{"formula": "Al₆P₃AsSb₂", "sg": "P3m1", "xc": "DFT-r2SCAN", "volume [Å³ per atom]": 24}
{"formula": "BeCu₂SiS₄", "sg": "I4̄2m", "case": "+3% (100) biaxial strain, out-of-plane dimension fixed", "xc": "r2SCAN+D4", "lowest optical phonon at the zone centre (negative if imaginary) [cm⁻¹]": 101.5, "mean electronic relative permittivity": 6.522, "long-wavelength refractive index (mean over directions)": 2.554}